First-principles data

* uncovered (110) face of molybdenum, N atom (in C8H20N2Si; bonded to 2 C and Si, and to Mo of the surface) of reacted SiH2(NEt2)2 (split into C8H21N2Si (on Mo) and H (on Mo)), at a coverage of 0.65/nm²: RPBE ΔSCF on r2SCAN+rVV10 geometries (remark: not checked against measurements; other products may be lower) core-level N 1s binding-energy shift (relative to N bonded to 2 C and Si in gaseous SiH2(NEt2)2, after adding the adsorbate-free surface's work function) -0.26 eV
* amorphous HfO2/amorphous SiO2 stack sandwiched between TiN(001) electrodes with 1.7 additional oxygen atoms/nm², N atom (bonded to 4 Ti at 2.04 to 2.20 Å and 1 Hf at 2.30 Å; 2.1 Å from the defect's centre; in the electrode's outer plane against the amorphous HfO2) at a Ti vacancy (in the electrode's outer plane against the amorphous HfO2) in a stack: PBEsol ΔSCF on r2SCAN geometries (remark: atoms' shifts narrowly missed their lab check; one small model of the interface; the stack has a lower, rebuilt form) E_B(N 1s, with defect) − E_B(N 1s, same atom without defect) -0.59 eV, initial-state part of the defect-induced N 1s BE shift (same atom, with vs. without the defect) -0.54 eV, final-state component of the N 1s CLS vs. the same atom in the defect-free cell -0.05 eV
* hydroxylated monoclinic ZrO2(-111) surface (4.5 bridging OH/nm²), N atom (in C4H11N2Zr; bonded to 2 C and Zr, and to Zr of the surface) of the adsorbed product of the step O-Zr(NMe2)3* → O-Zr(NMe2)(NMeCH2)* + HNMe2 (earlier: Zr(NMe2)4 binds at O-H and loses NMe2 as HNMe2), at a coverage of 0.75/nm²: r2SCAN ΔSCF on r2SCAN+rVV10 geometries (remark: not checked against measurements; the product may have lower forms) core-level shift (CLS) of N 1s relative to N with 2 C and one Zr as bonded neighbours in the isolated Zr(NMe2)4 molecule -0.23 eV, nitrogen 1s binding-energy shift due to initial-state effects, relative to N bonded to 2 C and Zr in an isolated TDMAZr molecule 0.79 eV, final-state (screening) part of the N 1s shift relative to N bonded to 2 C and Zr in gaseous Zr(NMe2)4 -1.02 eV
* bare W(110), N atom (in C8H21N2Si; bonded to 2 C and Si) of reacted SiH2(NEt2)2 (split into C8H21N2Si (on W) and H (on W)), coverage 0.67 per nm²: RPBE ΔSCF on r2SCAN+rVV10 geometries (remark: not checked against measurements; other products may be lower) core-level N 1s binding-energy shift (relative to N bonded to 2 C and Si in gaseous SiH2(NEt2)2, after adding the adsorbate-free surface's work function) -0.42 eV
* 4H-SiC (P63mc), Mg on Si's site next to N on C's site, 4H polytype, charge -1, on the Si site with 4 C at 1.88 to 1.89 Å and the C site with 4 Si at 1.88 to 1.90 Å, atom: N with 3 Si at 1.82 Å and 1 Mg at 2.09 Å, part of the defect: HSE06 ΔSCF on r2SCAN geometries (remark: such values missed their lab check) N 1s core-level binding energy shift relative to substitutional N on the C site in charge state +1 -1.68 eV
* bare θ-TaN(0001), ending in Ta, N atom (in C4H12NSi; bonded to 2 C and Si, and to Ta of the surface) of reacted SiMe2(NMe2)2 (split into C4H12NSi (on Ta) and C2H6N (on Ta)), coverage 1.12 per nm²: PBEsol ΔSCF on r2SCAN+rVV10 geometries (remark: not checked against measurements; the surface is metastable, as it has a lower form; other products may be lower) E_B(N 1s) + Φ(adsorbate-free surface) − E_B(N 1s, N bonded to 2 C and Si in SiMe2(NMe2)2 gas) 0.56 eV
* wurtzite GaN, Re incorporated on the Ga sublattice (Re_Ga), charge 0, atom: N with 3 Ga at 1.94 to 1.95 Å and 1 Re at 2.00 Å, 2.0 Å from the defect: HSE06 ΔSCF on r2SCAN geometries (remark: such values missed their lab check) binding-energy shift of the N 1s photoemission peak from its position in the defect-free material 0.00 eV
* hydroxylated monoclinic HfO2(001) surface (7.6 bridging OH/nm²), N atom (in C4H13HfN2O; bonded to 2 C and Hf; one of 2 alike) of the adsorbed product of the step O-Hf(NMe2)3* + H2O → O-Hf(NMe2)2(OH)* + HNMe2 (earlier: Hf(NMe2)4 binds at O-H and loses NMe2 as HNMe2), at a coverage of 0.95/nm²: r2SCAN ΔSCF on r2SCAN+rVV10 geometries (remark: not checked against measurements; the product may have lower forms) N 1s core-level shift with respect to N bound to 2 C and Hf in gas-phase Hf(NMe2)4 -0.50 eV, N 1s binding-energy shift excluding final-state relaxation (reference: N bonded to 2 C and Hf in the gas-phase Hf(NMe2)4 precursor) 0.32 eV, final-state relaxation part of the N 1s chemical shift relative to N bonded to 2 C and one Hf in an isolated Hf(NMe2)4 molecule -0.82 eV
* Si(100)-(2×1) with two H atoms per dimer, one at each end, N atom (bonded to 2 H, and to Si of the surface) of intact adsorbed NH2, at a coverage of 0.85/nm²: PBEsol ΔSCF on r2SCAN+rVV10 geometries (remark: not checked against measurements; at best metastable, as a reacted form is lower; a bond of the surface opens) E_B(N 1s) − E_B(N 1s of N bonded to 3 H in gas-phase NH3) -2.49 eV
* β-Si3N4(0001) with 6.0 NH2 and 6.0 NH per nm², N atom (in C12H29N3Ta; bonded to C and Ta) of the adsorbed product of the step N-H* + Ta(NtBu)(NEt2)3 → N-Ta(NtBu)(NEt2)2* + HNEt2, coverage 0.67 per nm²: HSE06 ΔSCF on r2SCAN+rVV10 geometries (remark: not checked against measurements; the product may have lower forms) core-level N 1s binding-energy shift (relative to N bonded to C and Ta in gaseous Ta(NtBu)(NEt2)3) -0.79 eV
* epitaxial Al0.25Ga0.75N constrained to the in-plane lattice of its GaN(0001) substrate, N atom (bonded to 1 H at 1.01 Å, 1 Al at 1.91 Å and 2 Ga at 1.97 Å; bonded to the added H; 1.3 Å into the Al0.25Ga0.75N from the interface at the N face (000-1) of GaN) at interstitial H (charge +1; 2.3 Å into the Al0.25Ga0.75N from the interface at the N face (000-1) of GaN) in a stack: r2SCAN ΔSCF on HSE06 geometries (remark: atoms' shifts narrowly missed their lab check; one small model of the interface; the alloy is an ordered stand-in) E_B(N 1s, with defect) − E_B(N 1s, same atom without defect) 1.30 eV
* wurtzite AlN (P63mc), H at an interstitial site neighboring Li incorporated on the Al sublattice (H_i–Li_Al), charge -1, atom: N with 1 H at 1.02 Å and 3 Al at 1.89 Å, 1.0 Å from the defect: HSE06 ΔSCF on r2SCAN geometries (remark: such values missed their lab check) binding-energy shift of the N 1s photoemission peak from its position in the defect-free material 0.60 eV
* pristine TiN(100), N atom (in C2H6N; bonded to 2 C, and to Ti of the surface) of the adsorbed product of the step HfCp(NMe2)3 → Hf(C5H5)(NMe2)2* + NMe2*, at a coverage of 0.86/nm²: RPBE ΔSCF on r2SCAN+rVV10 geometries (remark: not checked against measurements; the program warned about the relaxation's electronic state; the product may have lower forms; the hole is probably overscreened in this small cell) core-level N 1s binding-energy shift (relative to N bonded to 2 C and Hf in gaseous HfCp(NMe2)3, a mean over 3 such atoms, after adding the adsorbate-free surface's work function) -2.26 eV
* amorphous Al2O3 with 7.2 OH per nm², N atom (in C16H41N4Ta; bonded to 2 C and Ta) of reacted Ta(NtBu)(NEt2)3 (turned into C16H41N4Ta (with H2 from the slab, on O)), coverage 0.45 per nm²: PBEsol ΔSCF on r2SCAN+rVV10 geometries (remark: not checked against measurements; one small patch, and a learned potential made the glass; the surface is metastable, as it has a lower form; other products may be lower) shift in N 1s binding energy relative to N bonded to 2 C and Ta in gaseous TBTDET 0.72 eV
* Si2N2O (Cmc21), Al on Si's site next to O on N's site, charge 0, atom: N with 2 Si at 1.69 Å and 1 Al at 1.80 Å, 1.8 Å from the defect: PBEsol ΔSCF on r2SCAN geometries (remark: such values missed their lab check) binding-energy shift of the N 1s photoemission peak from its position in the defect-free material -0.70 eV
* Ru(0001)-(2×2) with 0.25 ML of O in hcp sites, N atom (bonded to 2 C and Si) of intact adsorbed SiH3(NEt2), at a coverage of 0.99/nm²: PBEsol ΔSCF on r2SCAN+rVV10 geometries (remark: not checked against measurements; at best metastable, as a reacted form is lower; the hole is probably overscreened in this small cell) core-level N 1s binding-energy shift (relative to N bonded to 2 C and Si in gaseous SiH3(NEt2), after adding the adsorbate-free surface's work function) -0.57 eV